DFT results

| Compound | Symmetry | Functional | Remark | Result |
|---|---|---|---|---|
| ordered Ba2Sb0.5P0.5 | P4/mmm | MACE-MPA-0 (machine-learned potential) | - | G_VRH 10.60 GPa; modulus of elasticity (Hill average) 28.49 GPa; C11 41.08 GPa; C12 26.33 GPa; C13 20.37 GPa; C33 58.38 GPa |
| Cu2HgSiSTe2Se | Cm | PBEsol | - | G_VRH 22.94 GPa; modulus of elasticity (Hill average) 61.18 GPa; maximum phonon frequency at Γ (simulation cell) 440.4 cm^-1; mixing enthalpy with respect to Cm Cu2HgSiSSe3 and Cm Cu2HgSiSTe3 15.56 meV per atom; ν (Hill average) 0.333; polycrystalline longitudinal sound velocity 3.813 km s⁻¹ |
| WMoPt2 | Pmm2 | PET-OMAD-S (machine-learned potential) | - | G_VRH 143.7 GPa; modulus of elasticity (Hill average) 371.5 GPa; ν (Hill average) 0.292; polycrystalline longitudinal sound velocity 5.133 km s⁻¹; polycrystalline shear wave velocity 2.780 km s⁻¹; Debye temperature from elastic constants 374.9 K |
| Ag7 Co1 | Fmmm | MACE-MPA-0 (machine-learned potential) | - | G_VRH 29.09 GPa; modulus of elasticity (Hill average) 78.69 GPa; ν (Hill average) 0.353; polycrystalline longitudinal sound velocity 3.608 km s⁻¹; polycrystalline shear wave velocity 1.721 km s⁻¹; Debye temperature from elastic constants 223.2 K |
| NbCuAl | P63/mmc | MACE-MPA-0 (machine-learned potential) | - | G_VRH 62.21 GPa; modulus of elasticity (Hill average) 164.0 GPa; C11 248.1 GPa; C12 94.70 GPa; C13 125.7 GPa; C33 175.1 GPa |
| Cu1 Ge1 Ir1 S4 | Imma | PET-OMat-S (machine-learned potential) | - | G_VRH 47.35 GPa; modulus of elasticity (Hill average) 121.2 GPa; ν (Hill average) 0.280; polycrystalline longitudinal sound velocity 5.054 km s⁻¹; polycrystalline shear wave velocity 2.794 km s⁻¹; Debye temperature from elastic constants 354.6 K |
| ordered Rb0.8Cs0.2H | R-3m | optB88-vdW | - | G_VRH 8.32 GPa; modulus of elasticity (Hill average) 21.37 GPa; C11 27.19 GPa; C12 10.77 GPa; C13 11.86 GPa |
| ordered ScHf0.5Zr0.5Ti2Sb2 | Amm2 | PET-OMat-S (machine-learned potential) | - | G_VRH 48.96 GPa; modulus of elasticity (Hill average) 126.8 GPa; maximum phonon frequency at Γ (simulation cell) 272.2 cm^-1; mixing enthalpy with respect to I4mm ScHfTi2Sb2 and I4mm ScZrTi2Sb2 0.118 meV per atom; ν (Hill average) 0.295; polycrystalline longitudinal sound velocity 4.929 km s⁻¹ |
| Co1 Cr1 F6 | R-3 | PET-OMat-S (machine-learned potential) | not the ground state | G_VRH 33.65 GPa; modulus of elasticity (Hill average) 77.22 GPa; C11 73.71 GPa; C12 -10.07 GPa; C13 35.08 GPa; C33 104.7 GPa |
| Hg5 Mg2 S1 Te6 | R3m | PET-OMat-S (machine-learned potential) | - | G_VRH 13.22 GPa; modulus of elasticity (Hill average) 35.07 GPa; C11 55.08 GPa; C12 24.43 GPa; C13 21.46 GPa; C33 58.65 GPa |
| Ba1 I1 N1 Sr1 | P6_3mc | PET-OMAD-S (machine-learned potential) | - | G_VRH 20.60 GPa; modulus of elasticity (Hill average) 52.50 GPa; C11 67.30 GPa; C12 27.43 GPa; C13 22.05 GPa; C33 71.46 GPa |
| Nb1 Sb1 Ti2 | P4/mmm | MACE-MPA-0 (machine-learned potential) | - | G_VRH 51.66 GPa; modulus of elasticity (Hill average) 137.6 GPa; C11 186.8 GPa; C12 122.6 GPa; C13 94.42 GPa; C33 232.9 GPa |